Simulation summary

## ordered HfMo0.5W0.5O5 (Pm)
SCAN results
enthalpy of mixing ΔH_mix from the Pm end members HfWO5 and HfMoO5: -0.218 meV/atom